With r²SCAN ΔSCF, we obtain for Ge on Y's site next to a vacancy of Y in cubic Y2O3 in Ia-3 (charge -2, on the Y site with 6 O at 2.28 Å and the Y site with 6 O at 2.25 to 2.33 Å, atom: O with 3 Y at 2.13 to 2.24 Å, 2.6 Å from the defect) (remark: such values missed their lab check) a core-level O 1s binding-energy shift (relative to the perfect crystal) of -1.24 eV, an initial-state part of the O 1s shift (relative to the perfect crystal) of -1.23 eV and a final-state (screening) part of the O 1s shift (relative to the perfect crystal) of -0.01 eV.
Calculations on the etch step (*C)3CH + HF(g) → (*C)2CHF + *CH (HF breaking the C-C back bond) on H-terminated diamond(111), one H per top-layer C atom (0.88 nm² cell) with transition-state theory on HSE06-D3(BJ)//r²SCAN+rVV10 with a CCSD(T) cluster correction (remark: r2SCAN+rVV10 missed its lab check on barriers) yield a log10 of the rate of crossing the barrier in s⁻¹ (from the gas at 1 Torr, per free site, 25 °C) of -97.2, a log10 of the rate of crossing the barrier in s⁻¹ (from the gas at 1 Torr, per free site, 250 °C) of -54.3 and a log10 of the rate of crossing the barrier in s⁻¹ (from the gas at 1 Torr, per free site, 600 °C) of -31.4.
Calculations on a nitrogen interstitial ($\mathrm{N_{i}}$) in cubic In$_2$O$_3$ (charge +2, spin 1/2, about C1 symmetry, nucleus: In with 5 O at 2.09 to 2.23 Å and 1 N at 2.29 Å, 2.29 Å from the atom with the most spin) with HSE06 yield a quadrupole coupling eQVzz/h of ¹¹⁵In of 130 MHz, a field-gradient asymmetry η of 0.41, a net spin on the atom (in its Voronoi cell) of 0.005 electrons, a net s spin on the atom (in its PAW sphere) of 0.001 electrons and a net d spin on the atom (in its PAW sphere) of 0.002 electrons.
Calculations on the elementary step SiH$_3$Cl* → SiH$_3$* + Cl* on NiSi(111) (Ni/Si termination) precovered with 1.9 ethylcyclopentadienyl (EtCp) per nm² (1.54 nm² cell) with r²SCAN+rVV10//rev-vdW-DF2 (remark: the same calculation in rev-vdW-DF2 missed its lab check on clean surfaces' barriers; an adsorbed state may be short-lived) yield an activation barrier from the adsorbed reactant of 0.22 eV.
With ωB97X-D3(BJ), we obtain for the gas-phase reaction Pt(CH$_2$CHCH$_2$)$_2$ + CH$_3$CH$_2$OH → Pt(CH$_2$CHCH$_2$)(CH$_3$CH$_2$O) + CH$_3$CHCH$_2$ an activation entropy at 298 K and 1 bar (from separated reactants, singlet path) of -167.5 J/(mol K) and a zero-point contribution to the activation enthalpy (from separated reactants, singlet path) of -7.8 kJ/mol.
Calculations on Mg on Si's site next to Ti on Si's site in 4H-SiC in P63mc (4H polytype, charge -1, spin 1/2, on the quasi-cubic site of Si and the quasi-cubic site of Si, about C1 symmetry, nucleus: Ti with 4 C at 1.92 to 2.03 Å, part of the defect, 4.97 Å from the atom with the most spin) with DD-PBE0 on HSE06 geometries (remark: transition-metal guests' couplings missed their lab check; much of the isotropic part may be the PAW potential's error; the orbital term is left out, and may be large) yield an isotropic ⁴⁷Ti hyperfine coupling a of 1.13 MHz.
Calculations on an N atom (bonded to H, C and Si; donating an H bond to O; one of 2 alike) of intact adsorbed SiH2(NHtBu)2 on O-precovered Ru(0001) (0.25 ML, hcp sites, 2×2) (coverage 0.57 per nm²) with RPBE ΔSCF on r²SCAN+rVV10 geometries (remark: its lab check passed, but had no case like this; at best metastable, as a reacted form is lower) yield a core-level N 1s binding energy (from the Fermi level, calibrated to one measured line) of 397.84 eV.
Calculations on an H atom (neighbours Ga at 1.59 Å (which has 4 O); nearest O at 2.54 and 2.71 Å) at interstitial H (charge -1; as H on metal; nearest metals Ga at 1.6 Å, Zn at 2.5 Å, Zn at 3.0 Å, Zn at 3.1 Å and Zn at 3.2 Å) in amorphous GaZnO_x (Ga/Zn = 2/1) with LAK on r²SCAN geometries (remark: such values missed their lab check, which had only other elements; a learned potential made the glass; usually not the lowest form at this charge) yield a quadrupole coupling C_Q of ²H of 0.070 MHz and a field-gradient asymmetry η of 0.08.
With r²SCAN+rVV10 on rev-vdW-DF2 geometries, we obtain for an ordered monolayer of the phosphonic acid C11H23O3P (R-PO(OH)2 → RPO3H* + ½ H2, R = undec-10-enyl) on Pt(111) (clean surface) (remark: not checked against measurements; a small difference, which magnifies errors) a reaction energy per added molecule (on going from 3.75 to 4.28 per nm², negative if favourable) of -1.7 eV.
With r²SCAN+rVV10, we obtain for a shorted metal-ferroelectric-metal structure of Pca2_1 Hf$_{0.5}$Zr$_{0.5}$O$_2$(001) with O-terminated RuO$_2$(100) as top and bottom electrodes (8 cation planes thick, ordered alloy, rutile RuO2 strained to fit the film, abrupt single-domain model, polarization counted from cubic fluorite, with 1 O removed for each outermost cation at its top interface, polarized toward the top interface) (remark: not checked against measurements; an electrode reconstructed) an out-of-plane electric field in the film (negative if it opposes the polarization) of -6.7 MV/cm.
Calculations on Ge on Al's site next to Zn on Al's site in α-Al2O3 in R-3c (charge -1, spin 1/2, about C3 symmetry, nucleus: Ge with 6 O at 1.99 to 2.07 Å, part of the defect and with the most spin) with r²SCAN on HSE06 geometries (remark: this charge is never the stable one) yield a quadrupole coupling eQVzz/h of ⁷³Ge of 11.6 MHz and a net spin on the atom (in its Voronoi cell) of 0.408 electrons.
With RPBE//rev-vdW-DF2, we obtain for cleavage of SiH$_3$Cl* into SiH$_2$Cl* and H* on CsCl-structured RuSi(110) with Ru/Si termination and 7.2 preadsorbed Cl per nm² (0.97 nm² cell) (remark: not checked against measurements; the layer rearranges into a higher form than its reference, and a lower one may exist) a reaction energy (each species adsorbed separately) of -0.16 eV.
Calculations on a short-circuited Pt(001)/PbTiO$_3$(001)/Pt(001) capacitor with a tetragonal P4mm film (17 cation planes thick, ending in TiO2, fcc Pt strained to fit the film, abrupt single-domain model, with Al in place of all the outermost cations at its top interface, polarized toward the top interface, reached by spontaneous reversal from the opposite polarity) with PBEsol on r²SCAN+rVV10 geometries (remark: the same calculation in HSE06 missed its lab check; carriers spilled into the film in r2SCAN+rVV10, so barriers and fields reflect a pinned band edge, not the interface) yield an electron barrier (interface that the polarization points away from) of 0.52 eV, an electron barrier (interface that the polarization points toward) of -0.13 eV, a hole barrier (interface that the polarization points away from) of 1.12 eV and a hole barrier (interface that the polarization points toward) of 1.78 eV.
With r2SCAN, we obtain for Ge migration by the vacancy mechanism in IrAl in Pm-3m (on Ir's site, paired with a vacancy of Ir) (remark: this method missed its lab check; the ideal crystal is unstable in this method; an upper bound) an activation energy of diffusion at a fixed vacancy concentration of 4.57 eV.
With PBE0-D3(BJ)/SMD//B3LYP-D4, we obtain for the reaction of aqueous HF with SiH(SiH$_3$)$_2$-H (a cluster model of silicon) that breaks the Si-H bond (1 further explicit water, etchant at 1 mol/L, direct path with no adduct) (remark: this method missed its lab check) a Gibbs energy barrier at 25 °C (largest rise from the reactants or any minimum reached first) of 143.0 kJ/mol and a log10 of the Eyring rate per bond in s⁻¹ (25 °C, 1 mol/L of etchant) of -12.3.
With HSE06, we obtain for a silicon-on-gallium substitution next to a nitrogen-on-oxygen substitution (SiGa–NO) in InGaZnO$_4$ in P2/m, No. 10 (with its cations ordered, on the O site with 2 Ga + 2 Zn neighbours at a mean 2.03 Å, net spin 0 μB at charge +2 and 1 μB at charge +1, in a metastable form at charge +2) a mass-weighted displacement ΔQ between the charge states (+2/+1) of 6.04 amu^½ Å and a largest displacement of an atom between the charge states (+2/+1) of 0.65 Å.
Calculations on a vanadium-on-zirconium substitution in monoclinic ZrO$_2$ in P2$_1$/c, No. 14 (charge +2, spin 1/2, about C1 symmetry, nucleus: O with 3 Zr at 2.05 to 2.16 Å, 2.61 Å from the atom with the most spin) with PBEsol on HSE06 geometries (remark: a lower, rearranged state exists) yield an isotropic ¹⁷O hyperfine coupling a of -8.86 MHz, an axial ¹⁷O hyperfine coupling b (A∥ = a + 2b) of -19.6 MHz, a quadrupole coupling eQVzz/h of ¹⁷O of -1.55 MHz and a net spin on the atom (in its Voronoi cell) of 0.127 electrons.
With ωB97M-V//r²SCAN+rVV10, we obtain for Ti(NMe2)4 adsorbed on bare rutile TiO2(110) (coverage 0.87 per nm², intact) (remark: not checked against measurements; partly dissociated, with a bond stretched by over 18%; depends on the slab's thickness; at best metastable, as a reacted form is lower in r2SCAN+rVV10) an adsorption energy (negative if bound) of -1.55 eV.
Calculations on an O atom (neighbours Zn at 1.94 Å (which has 4 O), In at 2.02 Å (6 O), In at 2.08 Å (6 O)) in amorphous InZnO_x (In/Zn = 5/1) (defect-free, quenched sample 3, 1 eV broadening, energy scale calibrated to ZnO's measured peak) with r²SCAN with a full core hole (remark: such values missed their lab check; a learned potential made the glass) yield an onset of the O K-edge absorption (where the cross-section reaches 0.25 Mb) of 531.58 eV, a centroid of the O K-edge absorption (over 528 to 548 eV) of 538.58 eV, a peak energy of the O K-edge absorption (1st of 3 peaks) of 533.1 eV, a peak energy of the O K-edge absorption (2nd of 3 peaks) of 538.1 eV and a peak energy of the O K-edge absorption (3rd of 3 peaks) of 544.7 eV.
With rev-vdW-DF2, we obtain for the band of the Si-O stretch of OH bonded to Si (the lower in wavenumber of 2 such; one mode per cell) at the reacting site before the step O-H* + O-Hf(NEtMe)3* → (O)2Hf(NEtMe)2* + HNEtMe (earlier: Hf(NEtMe)4 binds at O-H and loses NEtMe as HNEtMe) on a-SiO$_2$ (4.1 OH/nm²) (1.5 nm² cell) (remark: such values missed their lab check in r2SCAN+rVV10; one small patch, and a learned potential made the glass; less sure, as it couples to atoms that were held) a harmonic wavenumber of 884 cm-1.
With RPBE on r²SCAN geometries, we obtain for an La atom inserted into amorphous Cu$_{50}$Ta$_{50}$ (relaxed from the largest voids, mean over sites) (remark: not checked against measurements; a learned potential made the glass; other atoms move most in some hops) a solution energy at the easiest hop's saddle (against bulk La) of 2.79 eV.
Calculations on Al(MeCp)I2 adsorbed on Al-terminated D023-ZrAl3(110) with rev-vdW-DF2 (remark: some starts fell apart, so it may be short-lived) yield a shortest bond from adsorbate Al to surface Zr of 2.81 Å, a shortest bond from adsorbate Al to surface Al of 2.95 Å, a shortest bond from adsorbate I to surface Al of 2.79 Å, a longest C-C bond length within the adsorbate of 1.49 Å, a Al-C bond length within the adsorbate of 2.16 Å and a longest Al-I bond length within the adsorbate of 2.86 Å.
Calculations on gaseous VMe3 (name: trimethylvanadium) with binary-encounter-Bethe (BEB) theory on Hartree-Fock orbitals with an ωB97M-V threshold (remark: not checked against measurements) yield a total electron-impact ionization cross section at 10 eV of 0.230 Å² and a total electron-impact ionization cross section at 12 eV of 0.845 Å².
With PBEsol, we obtain for ZrO$_2$ in the tetragonal P42/nmc phase with 3.12% barium and 3.12% tungsten substitution on the cation sublattice (stress-free, one quasi-random Zr30BaWO64 cell) (remark: the same calculation in r2SCAN+rVV10 missed its lab check) an energy relative to the polar Pca21 phase of 10.4 meV per formula unit.
With HSE06, we obtain for a manganese-on-gallium substitution next to an aluminum-on-gallium substitution (MnGa–AlGa) in wurtzite GaN in P6$_3$mc, No. 186 (charge 0, spin 2, about Cs symmetry, nucleus: Al with 4 N at 1.87 to 1.90 Å, part of the defect, 3.2 Å from the atom with the most spin) (remark: the isotropic part lacks core polarization) an isotropic ²⁷Al hyperfine coupling a of 2.83 MHz and an axial ²⁷Al hyperfine coupling b (A∥ = a + 2b) of 0.58 MHz.
Calculations on oxygen-vacancy–sulfur complex near the interface of an amorphous HfO$_2$ film on amorphous In$_2$O$_3$ (0.0 Å into the amorphous HfO2 from interface 1) with r2SCAN (remark: one site in one model; a metastable level in HSE06; the glass itself may hold the carrier; the same calculation in HSE06 missed its lab check) yield a transition level above valence band of amorphous In2O3 (+1/0) of 0.68 eV.
Calculations on the [Ru(C$_2$H$_8$N$_2$)$_2$(OH)(H$_2$O)]2+ cation in aqueous media (octahedral, doublet, ligand bound by 4 amine N; ligand, in any protonation state: ethylenediamine) with ωB97M-V/SMD//B3LYP-D4 with no outer waters yield a HOMO energy of -9.170 eV, a LUMO energy (may be a diffuse state) of -0.294 eV, a continuum solvation energy of -827.4 kJ/mol and a dipole moment (about the center of mass) of 8.23 D.
With optB86b-vdW on r²SCAN geometries, we obtain for an iridium-on-tantalum substitution (IrTa) in TaN in P-6m2, No. 187 (remark: not checked against measurements; may not be converged with the cell's size) a solution energy (against bulk Ir and bulk Ta) of 4.87 eV.
With r²SCAN+rVV10//rev-vdW-DF2, we obtain for the dissociation of adsorbed Al(CH$_3$)$_2$Cl into adsorbed Al(CH$_3$)Cl and CH$_3$ on the Al-terminated Ni$_2$Al$_3$(10-11) surface (remark: the same calculation in rev-vdW-DF2 missed its lab check) an activation barrier from the adsorbed reactant of 0.25 eV and an energy of the transition state relative to the gas-phase reactant of -1.59 eV.
With PBEsol on r²SCAN+rVV10 geometries, we obtain for perovskite SrTiO3 with 2 Na for Sr and 2 Ta for Ti in 8 formula units (one quasi-random cell, stress-free, space group Cm, pseudocubic axes a ≤ b ≤ c) (remark: not checked against measurements) a mean Born effective charge of O along a of -3.04 e, a mean Born effective charge of O along b of -3.11 e and a mean Born effective charge of O along c of -3.11 e.
With HSE06 ΔSCF on r²SCAN+rVV10 geometries, we obtain for a surface Ta atom (bonded to 6 O; 3.8 Å below the adsorbate-free surface's top heavy atom) beside the adsorbed product of the step O-H* + O-Ta(NtBu)(NEt2)2* → (O)2Ta(NtBu)(NEt2)* + HNEt2 (earlier: Ta(NtBu)(NEt2)3 binds at O-H and loses NEt2 as HNEt2) on OH-terminated amorphous Ta$_2$O$_5$ (4.7 OH nm⁻²) (coverage 0.79 per nm²) (remark: its lab check passed, but had no case like this; one small patch, and a learned potential made the glass; the surface is metastable, as it has a lower form; the product may have lower forms; less sure for a transition metal in a compound) a core-level Ta 4f7/2 binding-energy shift (relative to the substrate's own line) of -0.08 eV.
Calculations on an In atom (bonded to 5 O at 2.07 to 2.26 Å) (the higher in coupling of 2 such) in amorphous InGaO_x (In/Ga = 3/1) (defect-free, quenched sample 8) with r²SCAN with semicore states (remark: such values missed their lab check, which had only other elements; a learned potential made the glass) yield a quadrupole coupling C_Q of ¹¹⁵In of 224 MHz.